We ran r²SCAN on a crystalline Mo3TaC4 gate on ZrO2, with 7 interfacial O atoms per nm² (remark: a learned potential made the glass) and found that its Φ_m of the separated electrode is 5.736 eV.
We ran r²SCAN on crystalline V3WN4 on amorphous HfSiO4 with 2 O/nm² between them (remark: a learned potential made the glass) and found that its Φ_m of the separated electrode is 4.689 eV and its W_sep (unrelaxed) is 1.902 J m⁻².
When a largely disordered Al3Hf gate on HfSiO4, with 7 interfacial O atoms per nm² is calculated with r²SCAN (remark: a learned potential made the glass), the Φ_m of the separated electrode is 4.092 eV.
We ran r²SCAN on a crystalline NbAlC2 gate on HfSiO4 (remark: a learned potential made the glass) and found that its Φ_m of the separated electrode is 4.289 eV and its W_sep (unrelaxed) is 1.873 J m⁻².
When Os on amorphous HfO2 is calculated with r²SCAN (remark: a learned potential made the glass), the Φ_m of the separated electrode is 4.878 eV and the W_sep (unrelaxed) is 2.292 J m⁻².
We ran r²SCAN on a crystalline AuMo gate on HfO2, with 4.5 interfacial O atoms per nm² (remark: a learned potential made the glass) and found that its Φ_m of the separated electrode is 5.819 eV and its W_sep (unrelaxed) is 2.882 J m⁻².
When a Mn3Ta gate on HfO2 is calculated with r²SCAN (remark: a learned potential made the glass), the Φ_m of the separated electrode is 4.061 eV and the W_sep (unrelaxed) is 3.222 J m⁻².
When a largely disordered LaSr gate on Al2O3, with 7 interfacial O atoms per nm² is calculated with r²SCAN (remark: a learned potential made the glass), the Φ_m of the separated electrode is 2.901 eV.
We ran r²SCAN on an Au3La gate on HfO2 (remark: a learned potential made the glass) and found that its Φ_m of the separated electrode is 2.794 eV and its W_sep (unrelaxed) is 2.363 J m⁻².
We ran r²SCAN on a crystalline Al3Tc gate on Al2O3, with 7 interfacial O atoms per nm² (remark: a learned potential made the glass) and found that its Φ_m of the separated electrode is 4.828 eV and its W_sep (unrelaxed) is 3.237 J m⁻².
When a crystalline HfTaC2 gate on HfSiO4 is calculated with r²SCAN (remark: a learned potential made the glass), the Φ_m of the separated electrode is 3.233 eV and the W_sep (unrelaxed) is 1.442 J m⁻².
When a largely disordered ScTc gate on ZrO2, with 7 interfacial O atoms per nm² is calculated with r²SCAN (remark: a learned potential made the glass), the Φ_m of the separated electrode is 3.361 eV.